DFT results

Br in an interstitial position in hexagonal Ta₃SiC₂ (space group P6₃/mmc) was studied in r2SCAN, where its relaxation volume of one Br interstitial equals 14.9 Å3 and its ΔM_tot of the cell on adding one Br atom equals 0.00 μB.